Simulation summary

Task: estimate the r2SCAN+rVV10 result for C26H22N4O6 (P-1, #2).
Answer: electrons per atom (filled shells, C 2p) 2.6, band centre from the valence band top (filled shells, C 2p) -5.93 eV, electrons per atom (filled shells, H 1s) 0.6, band centre from the valence band top (filled shells, H 1s) -7.17 eV, electrons per atom (filled shells, O 2p) 4.7 and band centre from the valence band top (filled shells, O 2p) -5.37 eV

Q: What does r2SCAN meta-GGA give for Rb6ZnO4 (P6_3mc, #186)?
A: The electrons per atom (filled shells, Rb 4p) is 6.0, the band centre from the valence band top (filled shells, Rb 4p) is -11.02 eV, the electrons per atom (filled shells, Zn 3d) is 10, the band centre from the valence band top (filled shells, Zn 3d) is -4.40 eV, the electrons per atom (filled shells, O 2p) is 5.4 and the band centre from the valence band top (filled shells, O 2p) is -0.65 eV.

Task: estimate the r2SCAN meta-GGA result for YPd4Al3 (R-3m, #166).
Answer: electrons per atom (filled shells, Y 4d) 1.9, band centre from the Fermi level (filled shells, Y 4d) -2.16 eV, electrons per atom (filled shells, Pd 4d) 9.3, band centre from the Fermi level (filled shells, Pd 4d) -3.87 eV, electrons per atom (filled shells, Al 3p) 2.2 and band centre from the Fermi level (filled shells, Al 3p) -3.73 eV

Q: What does r2SCAN+U give for NiIn2TiO6 (R3, #146)?
A: The electrons per atom (filled shells, Ni 3d) is 8.2, the band centre from the valence band top (filled shells, Ni 3d) is -2.36 eV, the electrons per atom (filled shells, In 5s) is 0.5, the band centre from the valence band top (filled shells, In 5s) is -5.05 eV, the electrons per atom (filled shells, In 5p) is 0.7 and the band centre from the valence band top (filled shells, In 5p) is -3.51 eV.